Computed values

| Compound | Symmetry | System | Theory | Nuclear quadrupole coupling constant C_Q of ⁷³Ge [MHz] | net spin within the atom's Voronoi cell [electrons] |
|---|---|---|---|---|---|
| rutile germania | P42/mnm, No. 136 | Hg_Ge, charge 0, spin 1, about D2h symmetry, nucleus: Ge with 6 O at 1.87 to 1.89 Å, 3.47 Å from the atom with the most spin, mean of 4 alike | PBEsol on HSE06 geometries | 12.4 | 0.001 |